DFT results

Q: What does RPBE give for the (10-12) surface of Y2Ni3Ga (space group P63/mmc)?
A: The RPBE adsorption energy of N is -0.61 eV.

Task: estimate the r²SCAN+rVV10 result for CsIr$_{4}$Ge$_{3}$ (space group No. 123).
Answer: bulk modulus B 65 GPa

Q: What does r²SCAN give for ordered CsRbBa$_{0.5}$Sr$_{0.5}$ThO$_{4}$ (space group No. 3)?
A: The total magnetic moment per atom is 0.0 μB/atom.

Q: What does PBEsol give for Pd$_{3}$Cu$_{21}$Ag$_{2}$Au$_{10}$ (space group No. 12)?
A: The bulk modulus B is 169 GPa.

Task: estimate the r²SCAN result for ReSi$_{3}$P$_{3}$ (space group No. 6).
Answer: total magnetic moment per atom 0.0 μB/atom

Task: estimate the r²SCAN result for WGa3 (space group Immm).
Answer: largest site-resolved magnetic moment 0.44 μ_B, μ$_{0M}$ 0.00 T, unsigned degree of spin polarisation at E$_{F}$ 0.00 % and ferromagnetic stabilization energy relative to the lowest competing magnetic order -15.8 meV per magnetic atom

Q: What does r²SCAN+rVV10 give for CaMg$_{3}$Te$_{4}$ (space group No. 166)?
A: The cell volume per atom is 27 Å3/atom.

Q: What does the study of adsorption in HSE06 (starting from r²SCAN's structures) give for the (0001) surface of Ba3MnTa2O9 (space group P-3m1) (slab: large)?
A: The HSE06 adsorption energy of CO is -0.56 eV.